Simulation summary

Formula; Symmetry; Theory; Remark; Formation energy [eV per atom]
ordered ZnIn0.5Ga0.5; P4/mmm, #123; SG4; -; 0.09
ordered MgGe0.5Si0.5; Amm2, #38; PBEsol; -; -0.08
Na3Cd2Cl7; I4/mmm; r2SCAN; -; -1.59
TiPdAu; I4mm; RPA@r²SCAN; doubtful: it includes the strain energy of another functional's geometry; -0.62
MgZnPb2Br8; C2/m, #12; LDA; -; -1.50
KLi2F3; I4/mmm, #139; MS1; -; -2.89
ordered Ta2.5Nb0.5Ru; I4/mmm, #139; PET-OMAD-S (machine-learned potential); -; -0.23
LuYO3; P2/m, #10; SevenNet-l3i5 (machine-learned potential); -; -3.54
Sc3SbSe2Te4; R3m, #160; r²SCAN+rVV10; doubtful: it includes the strain energy of another functional's geometry; -1.23
AuPdIn; C2/m, #12; r2SCAN; -; -0.38
rhombohedral NiF3; R-3c; RPA@r²SCAN; -; -1.62
Zr3Ti3CuSe2; P-62m; vdW-DF2; -; -0.51